First-principles data

compound	symmetry	case	method	result
aluminum antimonide	F-43m, No. 216	recoil event initiated on the antimony sublattice, PKA coordinated by 4 Al, 144-atom supercell, 0 K, recoil direction [-0.2 -1 -0.57], 29° from the direction to a bonded neighbor, impact parameter 1.3 Å with the Al atom 2.3 Å ahead, single trajectory, PKA energy 17.2 eV	r2SCAN molecular dynamics	recoil atom kinetic energy after 859.94 fs 0.35 eV; recoil atom kinetic energy after 1293.34 fs 0.23 eV
aluminum oxide	-	recoil event initiated on the aluminum sublattice, corundum phase, 190 atoms, 0 K, one run, recoil atom 6-fold coordinated by O, initial kinetic energy 15.7 eV, directed at ≈3° to [000-1] and 61° to the vector toward a coordinating atom, along a line passing 0.2 Å from the Al atom 3.8 Å in front	r2SCAN molecular dynamics	recoil atom kinetic energy after 37.72 fs 0.89 eV; recoil atom kinetic energy after 53.31 fs 1.25 eV; recoil atom kinetic energy after 82.44 fs 0.46 eV; recoil atom kinetic energy after 119.94 fs 1.31 eV; recoil atom kinetic energy after 182.82 fs 0.05 eV; recoil atom kinetic energy after 272.82 fs 0.08 eV
molybdenum disulphide	-	recoil event initiated on the molybdenum sublattice, 2H stacking, CN = 6 (S), 150-atom cell, 0 K, cell parameters from r2SCAN+rVV10, launched in the [1 -0.71 -0.29 -0.73] direction, 24° off the nearest bond, miss distance 1.0 Å from the S atom 2.2 Å in front, one MD trajectory, 20.6 eV PKA	r2SCAN molecular dynamics	recoil atom kinetic energy after 6.56 fs 18.20 eV; recoil atom kinetic energy after 10.36 fs 14.84 eV; recoil atom kinetic energy after 14.65 fs 10.45 eV; recoil atom kinetic energy after 21.36 fs 6.16 eV; recoil atom kinetic energy after 30.19 fs 4.67 eV; recoil atom kinetic energy after 45.55 fs 4.52 eV
antimony(III) telluride	-	recoil event initiated on the tellurium sublattice, tetradymite structure, primary knock-on atom coordinated by 3 Sb, 140-atom simulation cell at 0 K with the r2SCAN+rVV10 lattice, Miller-Bravais recoil direction [0.09 0.91 -1 0.08], 16° from the nearest bond direction, straight-line path passing 0.8 Å from the Sb atom 2.9 Å ahead, single 17.2 eV recoil event	r2SCAN molecular dynamics	recoil atom kinetic energy after 880.59 fs 0.04 eV
gallium nitride	P63mc, No. 186	recoil event initiated on the gallium sublattice, wurtzite phase, 42.8 eV PKA bonded to 4 N, 192 atoms, T = 0 K, launched ~3° off [0001] and 3° off the vector to a bonded neighbor, aimed to miss the N atom 1.9 Å ahead by 0.1 Å, one MD run	r2SCAN molecular dynamics	recoil atom kinetic energy after 651.46 fs 0.06 eV